Calculated properties

4H-SiC(0001), with one OH on each top Si atom, Hf atom (bonded to 4 O, and to 3 O of the surface) of intact adsorbed Hf(OMe)4, coverage 1.02 per nm² | r2SCAN ΔSCF on r2SCAN+rVV10 geometries (remark: its lab check passed, but had no case like this; an idealized termination; its calibration, in a metal, may not carry over; less sure for a transition metal in a compound) | Hf 4f7/2 XPS binding energy referred to the vacuum level of the surface before adsorption and calibrated to a single measured peak 20.97 eV
ordered Sc$_{0.125}$Al$_{0.875}$N [Cm, No. 8], Re$_{\mathrm{Sc}}$ center, an ordered alloy | DD-RSH-CAM (remark: spin-orbit coupling matters here, and is left out; less sure for a partly filled d or f shell) | acceptor ionization energy (0/-1) 4.76 eV | E$_{c}$ − ε(0/-1) 1.26 eV
amorphous SiO$_{2}$ with 4.1×10¹⁴ OH/cm², reaction O-H* + HfCl4 → O-HfCl3* + HCl, 1.45 nm² cell | r2SCAN+rVV10 (remark: this method missed its lab check on barriers; one patch of a glass that a learned potential made; the slab has a lower form) | activation barrier from the adsorbed state 0.59 eV | TS energy relative to separated reactants -0.73 eV
CHCCHCC(a) → CCCHCC(a) + H(a) on CoAl(110)-Al/Co | rev-vdW-DF2 (remark: this method missed its lab check) | activation energy from the adsorbed reactant 1.04 eV
diffusion of the Si self-interstitial along the coincidence interface of tetragonal MoSi2(110) with N-terminated TiN(111), matched at 4:9 surface cells, rotated by 0.1°, TiN strained by 0.9% and 0.6% | RPBE (remark: the same calculation in r2SCAN missed its lab check; an idealized interface) | migration energy barrier in the [$\bar{1}$11] direction 0.70 eV | in-plane migration barrier perpendicular to [$\bar{1}$11] 0.70 eV | minimum migration barrier over directions, relative to the bulk value 0.32 eV | migration barrier in the easiest direction minus the bulk's, plus the segregation energy -5.12 eV
SiI3OC(CH3)(CHC(CH3)(O)) adsorbed on Ru/Si-terminated CsCl-type RuSi(110) | detailed balance with unit sticking on r2SCAN+rVV10//rev-vdW-DF2 (remark: the same calculation in rev-vdW-DF2 missed its lab check on binding energies; a lower, chelated state may have been missed) | log10 of the thermal desorption rate constant k$_{des}$ in s⁻¹ at 200 °C 1.9 | log10 of the thermal desorption rate constant k$_{des}$ in s⁻¹ at 300 °C 5.1 | log10 of the thermal desorption rate constant k$_{des}$ in s⁻¹ at 400 °C 7.3
a-InGaO (In:Ga = 1:5), H on metal at an O vacancy holding two H (charge 0) | LAK on r2SCAN geometries (remark: such values missed their lab check, which had only other elements; a learned potential made the glass) | magnitude of the ²H NQCC C_Q, 4-site average 0.084 MHz | ²H C_Q magnitude (min. of 4 sites) 0.066 MHz | highest absolute value of C_Q(²H) across 4 sites 0.095 MHz | spread (1 s.d.) in the absolute value of the nuclear quadrupole coupling constant C_Q of ²H among 4 sites 0.013 MHz
β-Si$_{3}$N$_{4}$(0001) with 6.0 × 10¹⁴ Cl/cm² and 6.0 × 10¹⁴ NH/cm², etch step (*N)2(*NH)SiCl + HF(g) + NH3(g) → (*N)2(*NH)SiF + HCl(g) + NH3(g) (HF replacing Cl, with NH3 as the proton's relay), 1.50 nm² cell | r2SCAN+rVV10 (remark: the saddle covers only a later part of the step) | change in the slab's outward dipole per simulation cell on going from the unreacted surface to the saddle point 0.99 e Å
Cu(100) with 25% of its top-layer atoms replaced by Pb | RPBE (remark: the added element's arrangement is assumed) | E$_{vac}$ − E$_{F}$ 3.8 eV
Ga-La co-doped wurtzite AlN with 12.5% Ga and 12.5% La on the cation sites, stress-free, one quasi-random Al36Ga6La6N48 cell, single domain | r2SCAN+rVV10 (remark: this method missed its lab check) | piezoelectric modulus d$_{33}$ 6.7 pm/V | piezoelectric modulus d$_{31}$ -2.9 pm/V | piezoelectric modulus d$_{15}$ -6.7 pm/V | effective piezoelectric coefficient d33,f of a clamped film along c 4.77 pm/V
isolated neutral Ag–Au diatomic system, lowest electronic state found, head-on collision, by centre-of-mass energy | scalar-relativistic ωB97M-V (remark: not checked against measurements) | distance of closest approach r$_{0}$ at E = 1 eV 2.022 angstrom | distance of closest approach r$_{0}$ at E = 3 eV 1.927 angstrom | distance of closest approach r$_{0}$ at E = 10 eV 1.749 angstrom | distance of closest approach r$_{0}$ at E = 30 eV 1.529 angstrom | distance of closest approach r$_{0}$ at E = 100 eV 1.252 angstrom | distance of closest approach r$_{0}$ at E = 300 eV 0.997 angstrom
amorphous MoO$_{3}$ with 4.1 OH/nm² (model of the native oxide on Mo), HfCl4 adsorbed on a full inhibitor layer of butylphosphonic acid (bound by BuPO3H2 + OH* → PC4H10O3* + H2O; 3.4 per nm²), less one molecule per cell,, 1.46 nm² cell | r2SCAN+rVV10 (remark: not checked against measurements; includes a rearrangement of the surface; one patch of a glass that a learned potential made; the reference layer relaxed to a lower form) | E$_{ads}$ of the molecule (negative = bound) -1.35 eV